Simulation summary

crystal	space group	system	functional	surface energy σ [J m⁻²]
Cd2Zn	Fm-3m	(111) surface	DFT-r2SCAN	0.65